Calculated properties

Ba-Pt-Zn-Sn compound Ba₂Pt₃ZnSn₄ (P4̄m2) by r2SCAN → average Bader charge of Ba 1.29 e, average Bader charge of Pt -1.28 e, average Bader charge of Zn -0.02 e, average Bader charge of Sn 0.32 e